{"compound": "Sn at the Σ11 (113)[1-10] symmetric tilt grain boundary in bcc Mo", "system": "substituting for Mo, 3.04 solute atoms per nm²", "method": "PBEsol + Landauer transport", "remark": "the same calculation in r2SCAN missed its lab check on pure metals' clean boundaries; may not be converged", "excess specific resistance relative to the clean boundary [fΩ m²]": 0.135, "areal resistance [fΩ m²]": 0.951, "mean electron reflection probability [%]": 54.5, "Landauer G/A [×10¹⁵ S/m²]": 0.5726}
{"compound": "Cu on the Si site at the (011) twin boundary in MnP-type NiSi", "system": "1.51 at/nm² of solute", "method": "r²SCAN + Landauer transport", "remark": "this method missed its lab check on pure metals' clean boundaries; the solute hardly binds there; the solute's site lies off the boundary plane; may not be converged", "excess specific resistance relative to the clean boundary [fΩ m²]": 0.2, "areal resistance [fΩ m²]": 2.03, "mean electron reflection probability [%]": 53.4, "Landauer G/A [×10¹⁵ S/m²]": 0.2623}
{"compound": "Ru at the Σ3 (112)[1-10] symmetric tilt grain boundary in fcc Ir", "system": "substituting for Ir, 1.38 solute atoms per nm²", "method": "PBEsol + Landauer transport", "remark": "the same calculation in r2SCAN missed its lab check on pure metals' clean boundaries; the solute hardly binds there; the solute's site lies off the boundary plane; may not be converged", "excess specific resistance relative to the clean boundary [fΩ m²]": 0.014, "areal resistance [fΩ m²]": 0.576, "mean electron reflection probability [%]": 53.7, "Landauer G/A [×10¹⁵ S/m²]": 0.9320}
{"compound": "Ti at the symmetric Σ11 (332)[1-10] tilt GB in face-centered cubic Al", "system": "solute in place of Al, solute density per area 2.67 nm⁻²", "method": "r²SCAN + Landauer transport", "remark": "this method missed its lab check on pure metals' clean boundaries; may not be converged", "excess specific resistance relative to the clean boundary [fΩ m²]": 0.238, "areal resistance [fΩ m²]": 0.605, "mean electron reflection probability [%]": 45.7, "Landauer G/A [×10¹⁵ S/m²]": 0.7556}
{"compound": "Mo solute at the Σ5 (310)[001] STGB in bcc W", "system": "solute in place of W, solute density per area 6.3 nm⁻²", "method": "r²SCAN + Landauer transport", "remark": "this method missed its lab check on pure metals' clean boundaries; may not be converged", "excess specific resistance relative to the clean boundary [fΩ m²]": -0.050, "areal resistance [fΩ m²]": 1.08, "mean electron reflection probability [%]": 48.5, "Landauer G/A [×10¹⁵ S/m²]": 0.4476}
{"compound": "Mg impurity at the hcp Ru (20-21)[1-210] symmetric tilt GB", "system": "solute in place of Ru, solute density per area 1.39 nm⁻²", "method": "r²SCAN + Landauer transport", "remark": "this method missed its lab check on pure metals' clean boundaries; may not be converged", "excess specific resistance relative to the clean boundary [fΩ m²]": 0.1, "areal resistance [fΩ m²]": 0.566, "mean electron reflection probability [%]": 46.0, "Landauer G/A [×10¹⁵ S/m²]": 0.8113}
{"compound": "Ag substituting for Al at the Σ3 (111)[1-10] symmetric tilt grain boundary in CsCl-type RuAl", "system": "1.62 solute atoms per nm²", "method": "PBEsol + Landauer transport", "remark": "the same calculation in r2SCAN missed its lab check on pure metals' clean boundaries; may not be converged", "excess specific resistance relative to the clean boundary [fΩ m²]": -0.26, "areal resistance [fΩ m²]": 1.24, "mean electron reflection probability [%]": 63.2, "Landauer G/A [×10¹⁵ S/m²]": 0.5098}
{"compound": "Σ7 (321) symmetric tilt boundary about [-111] in CsCl-type NiAl with manganese in place of nickel", "system": "3.26 at/nm² of solute", "method": "PBEsol + Landauer transport", "remark": "the same calculation in r2SCAN missed its lab check on pure metals' clean boundaries; the functionals differ widely on the added resistance; what a magnetic solute adds depends strongly on the functional; may not be converged", "excess specific resistance relative to the clean boundary [fΩ m²]": 0.109, "areal resistance [fΩ m²]": 0.818, "mean electron reflection probability [%]": 46.2, "Landauer G/A [×10¹⁵ S/m²]": 0.5647}
{"compound": "Zn at the Σ7 (111) twist grain boundary in fcc Cu", "system": "substituting for Cu, 0.86 solute atoms per nm²", "method": "PBEsol + Landauer transport", "remark": "the same calculation in r2SCAN missed its lab check on pure metals' clean boundaries; the solute changed the boundary's structure; may not be converged", "excess specific resistance relative to the clean boundary [fΩ m²]": -0.008, "areal resistance [fΩ m²]": 0.0982, "mean electron reflection probability [%]": 9.87, "Landauer G/A [×10¹⁵ S/m²]": 1.005}
{"compound": "molybdenum at a Σ5 (001) twist grain boundary in face-centered cubic rhodium", "system": "solute in place of Rh, solute density per area 2.77 nm⁻²", "method": "PBEsol + Landauer transport", "remark": "the same calculation in r2SCAN missed its lab check on pure metals' clean boundaries; the solute changed the boundary's structure; may not be converged", "excess specific resistance relative to the clean boundary [fΩ m²]": 0.084, "areal resistance [fΩ m²]": 0.505, "mean electron reflection probability [%]": 54.4, "Landauer G/A [×10¹⁵ S/m²]": 1.077}
{"compound": "Ag substituting for Al at the (211) twin boundary of θ-CuAl2", "system": "1.36 at/nm² of solute", "method": "r²SCAN + Landauer transport", "remark": "this method missed its lab check on pure metals' clean boundaries; may include another fault beside the boundary; may not be converged", "excess specific resistance relative to the clean boundary [fΩ m²]": 0.119, "areal resistance [fΩ m²]": 1.03, "mean electron reflection probability [%]": 49.6, "Landauer G/A [×10¹⁵ S/m²]": 0.4798}
{"compound": "Ru_Si at the Σ9 (221)[1-10] STGB in fluorite-type CoSi2", "system": "2.36 at/nm² of solute", "method": "r²SCAN + Landauer transport", "remark": "this method missed its lab check on pure metals' clean boundaries; may not be converged", "excess specific resistance relative to the clean boundary [fΩ m²]": 0.82, "areal resistance [fΩ m²]": 2.80, "mean electron reflection probability [%]": 69.5, "Landauer G/A [×10¹⁵ S/m²]": 0.2478}
{"compound": "W substituting for Ti at the (131) twin boundary in C54 TiSi2", "system": "2.74 solute atoms per nm², with a the shortest axis and c the longest", "method": "PBEsol + Landauer transport", "remark": "the same calculation in r2SCAN missed its lab check on pure metals' clean boundaries; the solute hardly binds there; the solute's site lies off the boundary plane; may not be converged", "excess specific resistance relative to the clean boundary [fΩ m²]": 0.6, "areal resistance [fΩ m²]": 2.52, "mean electron reflection probability [%]": 61.1, "Landauer G/A [×10¹⁵ S/m²]": 0.2423}